| Crystal | Space group | Functional | Minimum interatomic distance [angstrom] |
|---|---|---|---|
| Na2LiRh3O6 | C2/m | r2SCAN | 2.056 |
| GaAl3As3Sb | Cm | LDA | 2.420 |
| FeCoNi | C2/m | PBEsol | 2.440 |
| TaVO5 | P21/m | PBE | 1.593 |
| monoclinic O2Zr | P21/c, No. 14 | PBEsol | 2.044 |
| ordered Co2Si0.5Ge0.5 | P21/m, No. 11 | PBEsol | 2.274 |
| Cu5Mn | P2/m, No. 10 | PBE | 2.566 |
| CoGe2Pd | P21, No. 4 | PBEsol | 2.349 |